Computed values

## amorphous MoO3 surface (4.1 OH nm⁻²) representing the native oxide on Mo relative to the amorphous SiO2 surface (4.1 OH nm⁻²), initial uptake of tetraisopropoxohafnium with no inhibitor, precursor partial pressure 10 Pa
transition-state theory on r2SCAN+rVV10 (no better than guessing on published processes) results
remark: this method missed its lab check on sticking probabilities; first steps on ideal surfaces, not a film's selectivity; one patch of a glass that a learned potential made; the slab has a lower form; this approach missed its lab check on selectivity; uptake on oxidised Mo may be too high
lg of the uptake rate on surface-oxidised Mo relative to that on SiO2, at 150 °C: 0.0
lg of the uptake rate on surface-oxidised Mo relative to that on SiO2, at 250 °C: 0.0
lg of the uptake rate on surface-oxidised Mo relative to that on SiO2, at 350 °C: 0.0